When the point defect Hᵢ in zinc-blende gallium(III) antimonide (net charge +1 e) is calculated with PBEsol (remark: its small supercell probably lowers the symmetry; the host's gap nearly or wholly closes in this functional; rough, as an atom is too loosely held to be harmonic), the H–Sb stretching force constant for the nearest Sb atom is 7.7 eV/Å², the H–Ga stretching force constant for the nearest Ga atom is 1.9 eV/Å², the H–Sb stretching force constant for the 2nd to 4th nearest Sb atoms is 0.3 eV/Å² and the H–Ga stretching force constant for the 2nd to 4th nearest Ga atoms is 0.2 eV/Å².